crystal; symmetry; theory; K_0 [GPa]
ZnSn₃O₄; Pmm2; rVV10; 32
Au2Cu3In; P-62m; PBEsol; 142
CaZnSe₂; R3̄m; WC; 65
Ga₂Al₂B₃P₇; I4̄m2; PBEsol; 111
PbTi₂O₅; Pmmn; PET-MAD-S 1.6 (machine-learned potential); 54
Ir₆Al₂B; Fm3̄m; PBEsol; 294
InAl₄GaN₆; Cm; PBEsol; 187
YOs₂Al₂B; P4/mmm; PET-OMat-S (machine-learned potential); 156